First-principles data

crystal	space group	case	method	remark	largest shift of a host atom [Å]
ScBiS$_{2}$	No. 1	neutral sulfur-site vacancy (site 2 of 4), 32-atom host supercell	r2SCAN	doubtful: a reported test of magnetic order or of stability may not show what is said of it	1.659
beta-RbCO$_{2}$	-	neutral helium in an interstitial position, 32-atom host supercell	HSE06	-	0.221
B2 YIn	-	neutral carbon in an interstitial position, 32-atom host supercell	r2SCAN	-	0.347
In$_{2}$Ga$_{3}$N$_{5}$	No. 119	neutral gallium self-interstitial, 50-atom host supercell	r2SCAN	-	1.107